Calculated properties

a near-interface arsenic vacancy in the Al2O3/Ga-terminated GaAs(001) stack (interface 1 (Al2O3 on the upper cation-terminated (001) face of GaAs), 1.7 Å into GaAs, bonded to 4 Ga) was studied in HSE (remark: one site in one model; the defect moves or rebonds away from this site; this method missed its lab check), where its isotropic Ga-69 hyperfine coupling of the atom with the most spin (charge state +2) equals -16.4 MHz.
W self-diffusion along the Σ9 (221)[1-10] symmetric tilt grain boundary in bcc W was studied in r²SCAN (remark: this method missed its lab check; may depend on the cell's width), where its migration barrier of the W self-interstitial (along [1-10]) equals 2.55 eV and its migration barrier of the W self-interstitial (along [11-4]) equals 2.55 eV.
The reaction Mo(CO)6 → Mo(CO)5* + CO* (dissociative adsorption) on bare Mo(110) surface (surface supercell of 1.12 nm²) was studied in rev-vdW-DF2//r2SCAN+rVV10 (remark: r2SCAN+rVV10 missed its lab check on barriers; a higher saddle may lie on the way; the saddle covers only a later part of the step; the saddle covers only part of the step), where its reverse barrier equals 0.37 eV.
Mo on Zr's site in monoclinic ZrO2 [P21/c] (charge +1, spin 1/2, about C1 symmetry, nucleus: Mo with 7 O at 1.88 to 2.31 Å, part of the defect and with the most spin) was studied in r2SCAN on HSE06 geometries (remark: not checked against measurements), where its quadrupole coupling eQVzz/h of ⁹⁵Mo equals 9.89 MHz.
Within PBEsol on HSE06 geometries, a C dopant on a N site adjacent to a Hf dopant on an Al site in wurtzite aluminum nitride (charge -1, spin 1/2, about Cs symmetry, nucleus: Al with 4 N at 1.85 to 1.90 Å, 5.32 Å from the atom with the most spin, mean of 2 alike) (remark: the sign means little, as η is near 1) is found to have a quadrupole coupling eQVzz/h of ²⁷Al of 2.78 MHz.
An O atom (bonded to 1 Ga and 3 Zn; 3.69 Å from the defect) at an O vacancy holding one H (charge +1; as H on metal; the missing O was bonded to 2 Ga and 1 Zn; nearest metals Ga at 2.1 Å, Zn at 2.4 Å, Ga at 2.5 Å, Ga at 2.6 Å and Zn at 3.2 Å) in amorphous Ga-Zn oxide (Ga:Zn = 2:1) was studied in LAK on r2SCAN geometries (remark: such values missed their lab check; a learned potential made the glass), where its quadrupole coupling C_Q of ¹⁷O equals -1.31 MHz.
a 5-atom Ag cluster on β-Si3N4(10-10) with 4.5 NH2 and 4.5 NH per nm² (lowest form found, unreacted with the surface) was studied in rev-vdW-DF2 (remark: the same calculation in r2SCAN+rVV10 missed its lab check), where its binding energy per atom against isolated adatoms (positive if bound) equals 1.17 eV, its energy to detach one atom as an isolated adatom equals 0.83 eV, its energy per atom relative to the bulk metal equals 1.06 eV, its binding energy per atom against free atoms (positive if bound) equals 1.71 eV and its energy to split into adsorbed clusters of 3 and 2 atoms equals 0.47 eV.
a shorted capacitor of polar (Pca21) Hf0.5Zr0.5O2 (001) between Mo(110) electrodes (8 cation planes thick, ordered alloy, bcc Mo strained to fit the film, abrupt single-domain model, polarization counted from cubic fluorite, with 1/2 H added for each outermost cation at its top interface, polarized toward the top interface) was studied in LDA on r2SCAN+rVV10 geometries (remark: not checked against measurements), where its out-of-plane electric field in the film (negative if it opposes the polarization) equals 1.6 MV/cm.
Ti diffusion along the Σ11 (113)[1-10] symmetric tilt grain boundary in fcc Al was studied in GGA-PBEsol (remark: the same calculation in r2SCAN missed its lab check), where its segregation energy from its most stable site in bulk Al (negative if bound) equals -0.05 eV.
Within rev-vdW-DF2, Sb_2 on H-terminated Si(100)-(2×1), one H per dimer atom (no chemical reaction with the support) (remark: the same calculation in r2SCAN+rVV10 missed its lab check; rests on an intact structure that is metastable against reacting with the surface) is found to have an energy of the heaped or upright form less the flat-lying form of -0.01 eV.
substitutional F at the O site in a-InGaZnO with In:Ga:Zn = 3:2:1 (O site, d(In–O) = 2.08, 2.13, 2.27 Å in the defect-free cell) was studied in DD-PBE0 (remark: a learned potential made the glass; not checked against measurements; one site in one model), where its Fermi level, counted upwards from the conduction band minimum, at which the ion takes two electrons and parts into a neutral O vacancy and a distant ion (charge +1) equals 0.28 eV.
Ag on Ti's site in tetragonal SrTiO3 [I4/mcm] (net spin 1 μB at charge -2 and 0 μB at charge -3) was studied in HSE06 + one-dimensional multiphonon theory (remark: depends on the cell's size; may include a distortion of the host itself; such values missed their lab check badly, and real capture can be far faster), where its direct multiphonon capture cross-section at 300 K (electron capture at charge -2) equals 7.4e-16 cm², its direct multiphonon capture cross-section at 150 K (electron capture at charge -2) equals 9.1e-16 cm², its direct multiphonon capture cross-section at 450 K (electron capture at charge -2) equals 6.2e-16 cm², its direct multiphonon capture coefficient at 300 K (electron capture at charge -2) equals 8.5e-09 cm³/s and its activation energy of the capture cross-section near 300 K (electron capture at charge -2) equals -0.01 eV.
Within PBEsol (partly with r2SCAN force constants) + T-matrix and Boltzmann transport, Ru on Si's site in 4H-SiC [P63mc] (4H polytype, hexagonal (h) Si site, charge +1, 1 unpaired electron, no free-carrier scattering, averaged over directions) (remark: the same calculation in r2SCAN missed its lab check on dopants that give free carriers; the defect's scattering is probably a little low; leaves out scattering by the defect's spin or reorientation; rough, as its electronic state depends on the k-points; the force constants are rough; sensitive to a small gap between the defect's levels) is found to have a lattice thermal conductivity at 300 K (1e17 defects/cm³) of 420 W/(m K), a lattice thermal conductivity at 300 K (1e18 defects/cm³) of 385 W/(m K), a lattice thermal conductivity at 300 K (1e19 defects/cm³) of 290 W/(m K) and a lattice thermal conductivity at 300 K (1e20 defects/cm³) of 154 W/(m K).
Within RPBE//rev-vdW-DF2, the splitting of surface-bound N2H4 into 2 surface-bound NH2 fragments on the (111) face of iridium already carrying 2.9 CH2CHCH2 per square nanometer (A = 1.03 nm²) (remark: not checked against measurements) is found to have a reaction energy (each species adsorbed separately) of -1.02 eV.
Ga_i in amorphous Al3O3N (charge state +1, averaged over the lowest-energy site in each cell) was studied in r²SCAN (remark: this method missed its lab check; a learned potential made the glass), where its distance from Ga to its nearest atom equals 1.97 Å.
Within r2SCAN+rVV10, a loss peak (mostly the O-H stretch of OH bonded to two Zn) in the infrared difference spectrum (after less before, reacting groups only, field normal to the surface, 20 cm-1 line width) of the step O-H* + MoO2Cl2 → O-MoO2Cl* + HCl on a-InGaZnO4 (6.9 OH/nm²) (simulation cell of 1.2 nm²) (remark: such values missed their lab check in r2SCAN+rVV10; one small patch, and a learned potential made the glass; the product may have lower forms) is found to have a harmonic wavenumber of 3766 cm-1.
O_i defect in amorphous In-Ga oxide, cation ratio In:Ga = 1:5 (at a site where it rests at charge 0 as a peroxide ion, with O bonded to Ga at 1.87 Å, Ga at 2.12 Å, and O bonded to Ga at 1.89 Å, Fermi level at the conduction band minimum, against ½O2) was studied in r²SCAN (remark: a learned potential made the glass; not checked against measurements, and a related check on crystals missed; one site in one model; includes a lasting rearrangement of the glass), where its formation energy (charge -2) equals -1.70 eV.
Sb on Ge's site next to a vacancy of Ge in rutile GeO2 [P42/mnm] (charge -2, spin 1/2, about C1 symmetry, nucleus: Sb with 6 O at 1.86 to 2.04 Å, part of the defect, 4.44 Å from the atom with the most spin) was studied in DD-PBE0 on HSE06 geometries (remark: the isotropic part lacks core polarization), where its isotropic ¹²¹Sb hyperfine coupling a equals -3.37 MHz and its axial ¹²¹Sb hyperfine coupling b (A∥ = a + 2b) equals 0.19 MHz.
Within r2SCAN+rVV10, a surface N atom (bonded to 5 Ta, and to Ga of the adsorbate; 0.5 Å below the adsorbate-free surface's top heavy atom) beside intact adsorbed GaMe3 on bare cubic TaN(100), distorted (coverage 0.65 per nm²) (remark: the thin slab distorts; the surface is metastable, as it has a lower form) is found to have a shortest bond length N-Ta of 2.22 Å, a longest bond length N-Ta of 2.38 Å and a bond length N-Ga (to the adsorbate) of 2.03 Å.
Within r2SCAN-D4/SMD//B3LYP-D4, the Si–O bond-breaking reaction of the SiO2 model cluster Si(OH)F2-OSi(OH)3 with HF and H3PO4 in water (with 3 extra water molecules treated explicitly, 1 mol L⁻¹ preassembled etchant, via an associative pathway) (remark: this method missed its lab check) is found to have a Gibbs energy of the reactant complex relative to the separated reactants (25 °C) of 1.4 kJ/mol, a Gibbs energy of the first transition state relative to the separated reactants (Si-F forms and H transfer, 25 °C) of 21.9 kJ/mol, a Gibbs energy of the first intermediate relative to the separated reactants (adduct, 25 °C) of -7.3 kJ/mol, a Gibbs energy of the second intermediate relative to the separated reactants (adduct, 25 °C) of 25.4 kJ/mol, a Gibbs energy of the third transition state relative to the separated reactants (Si-O breaks, 25 °C) of 26.3 kJ/mol and a Gibbs energy of the product complex relative to the separated reactants (25 °C) of 18.9 kJ/mol.
Within HSE06 ΔSCF on r2SCAN geometries, a Mg dopant on a Ga site adjacent to a Si dopant on a Ga site in zinc-blende gallium arsenide (charge 0, atom: As with 1 Si at 2.35 Å, 2 Ga at 2.46 Å and 1 Mg at 2.57 Å, 2.4 Å from the defect) (remark: such values missed their lab check; one k-point can split like atoms by about 0.3 eV) is found to have a core-level As 3d binding-energy shift (relative to the perfect crystal) of -0.02 eV.
Within r2SCAN with semicore states, the 24 In atoms in amorphous indium gallium zinc oxide with an atomic ratio of In:Ga:Zn = 2:3:1 (melt-quench model no. 5, without defects) (remark: such values missed their lab check, which had only other elements; a learned potential made the glass) is found to have a mean size of the quadrupole coupling C_Q of ¹¹⁵In (over all) of 217 MHz, a mean size of the quadrupole coupling C_Q of ¹¹⁵In (over the 8 bonded to 5 O) of 222 MHz and a mean size of the quadrupole coupling C_Q of ¹¹⁵In (over the 16 bonded to 6 O) of 214 MHz.
the product complex of the gas-phase abstraction Zn(C2H5)2 + O → Zn(CH3CH)(C2H5) + OH (triplet) was studied in ωB97X-D3(BJ), where its C-H distance (bond that the reaction breaks) equals 4.14 Å, its C-H Mayer bond order (bond that the reaction breaks) equals 0.00, its O-H distance (bond that the reaction forms) equals 0.96 Å and its O-H Mayer bond order (bond that the reaction forms) equals 0.96.
adsorbed CH3CH(CH3)OH → adsorbed CH3CH(CH2)OH + adsorbed H on Ru(0001) bearing 1.9 adsorbed chd per nm² (1.59 nm² cell, chd: 1,3-cyclohexadiene) was studied in rev-vdW-DF2 (remark: this method missed its lab check on clean surfaces' barriers), where its activation barrier from the adsorbed reactant equals 0.77 eV.